Simulation summary

Crystal  Case  Method  Remark  Nitrogen binding energy (positive when bound, relative to the free atom) for a charge-conserving reaction at q = 0 [eV]  E$_b$ vs. free N atom (E$_F$ = E$_C$ of Si, positive if bound) [eV]
a regular Si-Si bond with added N near the interface of SiO2 on Si(001) (model 3)  1.6 Å into the Si from interface 1  HSE06 hybrid DFT  one site in one model; its rebonding leaves an atom further out short of a bond; not checked against measurements  5.60  6.01